First-principles data

crystal & space group & case & theory & mean atomic volume [Å^3/atom] \\
\hline
InScO3 & R32 & under uniaxial strain of -0.5% in the [1-100] direction & PBEsol & 12 \\